## ordered Cd<sub>0.5</sub>Zn<sub>0.5</sub>BeO<sub>2</sub> [Pc]
HSE results
calculated band gap E<sub>g</sub>: 3.7 eV

## Sr<sub>21</sub>Sm<sub>2</sub>O<sub>24</sub> (strontium samarium oxide) [P2/m]
HSE results
remark: 4f levels left out
calculated band gap E<sub>g</sub>: 4.6 eV

## AgO<sub>3</sub>Sb [Pn-3]
HSE results
calculated band gap E<sub>g</sub>: 1.9 eV
experiment: AgO3Sb (phase not stated): band gap = 2.58 eV

## K<sub>2</sub>Mo<sub>3</sub>O<sub>10</sub> (potassium molybdenum oxide) [C2/c]
r2SCAN0 results
calculated band gap E<sub>g</sub>: 6.1 eV

## KZnH3 [P212121]
DD-r2SCANH with spin-orbit coupling results
calculated band gap E<sub>g</sub>: 6.7 eV

## Zr<sub>2</sub>In<sub>2</sub>C (zirconium indium carbide) [P-3m1]
r²SCAN results
calculated band gap E<sub>g</sub>: 0.0 eV

## EuUO<sub>4</sub> (europium uranium oxide) [Cmmm]
r²SCAN results
calculated band gap E<sub>g</sub>: 0.0 eV

## SrMgSbCl [R-3m]
HSE results
calculated band gap E<sub>g</sub>: 2.1 eV

## ordered CdIn<sub>1.2</sub>Al<sub>0.8</sub>S<sub>4</sub> [I-4]
r2SCAN+rVV10 results
calculated band gap E<sub>g</sub>: 2.5 eV

## TlAg<sub>2</sub>InS<sub>4</sub> (thallium silver indium sulfide) [I-4]
r2SCANh results
calculated band gap E<sub>g</sub>: 0.9 eV

## Al16P8I13Br11 [P1]
HSE results
calculated band gap E<sub>g</sub>: 3.3 eV

## Nb<sub>4</sub>S (niobium sulfide) [P4/nmm]
HSE results
calculated band gap E<sub>g</sub>: 0.0 eV

## AgNb2O6 [Immm]
r²SCAN results
calculated band gap E<sub>g</sub>: 0.2 eV

## pyrochlore Ho<sub>2</sub>O<sub>7</sub>Pb<sub>2</sub>
r²SCAN results
remark: 4f levels left out
calculated band gap E<sub>g</sub>: 1.5 eV

## Ni<sub>3</sub>Cr<sub>2</sub>Te<sub>4</sub> (nickel chromium telluride) [P4<sub>2</sub>/m]
r²SCAN results
calculated band gap E<sub>g</sub>: 0.0 eV

## B<sub>2</sub>Ba<sub>2</sub>CaN<sub>4</sub> [R-3m]
HSE results
calculated band gap E<sub>g</sub>: 3.3 eV

## Br<sub>2</sub>Cd<sub>2</sub>Sb [P2<sub>1</sub>]
HSE results
calculated band gap E<sub>g</sub>: 1.7 eV

## Ag<sub>3</sub>As<sub>3</sub>Ga<sub>2</sub>O<sub>12</sub> [Ia-3d]
HSE results
calculated band gap E<sub>g</sub>: 2.5 eV

## Cu2BeTiTe4 [P-42m]
HSEsol results
calculated band gap E<sub>g</sub>: 1.7 eV

## Ge<sub>7</sub>MnO<sub>32</sub>V<sub>8</sub> [Fmm2]
r2SCAN+U results
calculated band gap E<sub>g</sub>: 1.4 eV

## ordered TaCo<sub>2</sub>Ga<sub>0.75</sub>Al<sub>0.25</sub> [I4/mmm]
r²SCAN results
calculated band gap E<sub>g</sub>: 0.0 eV

## cubic F<sub>6</sub>KSb
HSE results
calculated band gap E<sub>g</sub>: 7.8 eV

## Ni-Ir compound Ni<sub>2</sub>Ir [Immm]
r²SCAN results
calculated band gap E<sub>g</sub>: 0.0 eV

## ordered CaHg<sub>1.5</sub>Cd<sub>0.5</sub>O<sub>3</sub> [P6<sub>3</sub>/mcm]
HSE results
calculated band gap E<sub>g</sub>: 3.2 eV